{"compound": "Na14Mn2O9", "space_group": "P-3", "method": "PBEsol", "energy of formation [eV per atom]": -1.25}
{"compound": "3R-niobium(IV) sulfide", "method": "PBEsol", "remark": "doubtful: it includes the strain energy of another functional's geometry", "energy of formation [eV per atom]": -1.14, "experimental value": "NbS2 (phase not stated): formation enthalpy -356 kJ/mol (298.15 K)"}
{"compound": "Cu2WS4", "space_group": "P-42m", "method": "PET-OMAD-S+D3(BJ) (machine-learned potential)", "energy of formation [eV per atom]": -0.45}
{"compound": "Ga2AlP2As", "space_group": "P3m1, trigonal", "method": "PET-MAD-S 1.6 (machine-learned potential)", "energy of formation [eV per atom]": -0.56}
{"compound": "Sn3SeS5", "space_group": "R3, rhombohedral", "system": "two-dimensional crystal, 1 layer", "method": "PET-OMAD-S+D3(BJ) (machine-learned potential)", "energy of formation [eV per atom]": -0.43}
{"compound": "GeSSe", "space_group": "P3m1, trigonal", "method": "PBE+D3", "energy of formation [eV per atom]": -0.21}
{"compound": "CoFe", "space_group": "P2_1/m, monoclinic", "method": "PET-OMat-S (machine-learned potential)", "energy of formation [eV per atom]": -0.01}
{"compound": "Be3HgS2Se2", "space_group": "R3m, rhombohedral", "method": "PET-OMAD-S (machine-learned potential)", "energy of formation [eV per atom]": -0.68}
{"compound": "copper indium ditelluride", "space_group": "P-4m2, tetragonal", "system": "two-dimensional crystal, 1 layer", "method": "r2SCAN+D3(BJ)", "remark": "doubtful: it includes the strain energy of another functional's geometry", "energy of formation [eV per atom]": -0.09}
{"compound": "ZrTiTe4", "system": "sheet", "method": "LDA", "remark": "doubtful: it includes the strain energy of another functional's geometry", "energy of formation [eV per atom]": -0.68}
{"compound": "TaZr3Si4", "space_group": "Pm, monoclinic", "method": "LDA", "energy of formation [eV per atom]": -0.88}
{"compound": "Co2Cu", "space_group": "P-3m1", "method": "SevenNet-0 (machine-learned potential)", "energy of formation [eV per atom]": 0.06}
{"compound": "In2Ga4P3As3", "space_group": "Cm", "method": "r2SCAN", "energy of formation [eV per atom]": -0.43}
{"compound": "D019 WIr3", "method": "MACE-MPA-0 (machine-learned potential)", "energy of formation [eV per atom]": -0.35}
{"compound": "ordered Ta0.5Nb0.5N", "space_group": "P-6m2, hexagonal", "method": "PBEsol", "energy of formation [eV per atom]": -1.37}
{"compound": "ordered Ga0.5Al0.5Sb0.5As0.5", "space_group": "R3m, rhombohedral", "method": "r2SCAN", "energy of formation [eV per atom]": -0.37}
{"compound": "Ti4Al2CN", "space_group": "P-3m1, trigonal", "method": "LDA", "remark": "doubtful: it includes the strain energy of another functional's geometry", "energy of formation [eV per atom]": -1.11}
{"compound": "Al2GeSiO7", "space_group": "Cm, monoclinic", "method": "SevenNet-0+D3(BJ) (machine-learned potential)", "energy of formation [eV per atom]": -2.64}
{"compound": "α-quartz GeO2", "space_group": "P3121", "method": "MS2", "remark": "doubtful: it includes the strain energy of another functional's geometry", "energy of formation [eV per atom]": -1.61, "experimental value": "formation enthalpy -131.7 kcal/mol (quartz type)"}
{"compound": "Li2Sr6SbAsO12", "space_group": "R-3, rhombohedral", "method": "PBEsol", "energy of formation [eV per atom]": -2.49}
{"compound": "RuNi6Al7", "space_group": "P4/mmm, tetragonal", "method": "MACE-MPA-0 (machine-learned potential)", "energy of formation [eV per atom]": -0.66}
{"compound": "ordered In0.8Ga0.2Sb0.6P0.4", "space_group": "Imm2, orthorhombic", "method": "PET-OMAD-S (machine-learned potential)", "energy of formation [eV per atom]": -0.12}
{"compound": "VFe2Al", "space_group": "Fm-3m", "method": "PBEsol", "energy of formation [eV per atom]": -0.48}
{"compound": "HfZr4O10", "space_group": "I4/m", "method": "r2SCAN", "remark": "doubtful: it includes the strain energy of another functional's geometry", "energy of formation [eV per atom]": -3.77}
{"compound": "Ta4W2CN5", "space_group": "Pm, monoclinic", "method": "r2SCAN", "remark": "doubtful: it includes the strain energy of another functional's geometry", "energy of formation [eV per atom]": -0.91}
{"compound": "ordered CsMg0.5Cd0.5Br3", "space_group": "P-3m1, trigonal", "method": "PBE", "energy of formation [eV per atom]": -1.73}
{"compound": "ordered Al0.5In0.5P0.5As0.5", "space_group": "Pm, monoclinic", "method": "PET-OMat-S+D3(BJ) (machine-learned potential)", "energy of formation [eV per atom]": -0.32}
{"compound": "ordered Mg0.5Zn0.5O", "space_group": "Cm, monoclinic", "method": "MACE-MPA-0 (machine-learned potential)", "energy of formation [eV per atom]": -2.17}
{"compound": "CdZnSSe", "space_group": "P3m1", "method": "LDA", "remark": "doubtful: it includes the strain energy of another functional's geometry", "energy of formation [eV per atom]": -0.62}
{"compound": "InAlO3", "space_group": "Cm, monoclinic", "method": "MACE-MPA-0+D3(BJ) (machine-learned potential)", "energy of formation [eV per atom]": -2.37}
{"compound": "ordered Mg0.5Cd0.5S0.5Se0.5", "space_group": "P3m1, trigonal", "method": "MACE-MPA-0 (machine-learned potential)", "energy of formation [eV per atom]": -0.98}
{"compound": "Hf2N2O", "space_group": "I4/mmm, tetragonal", "method": "PBEsol", "energy of formation [eV per atom]": -2.33}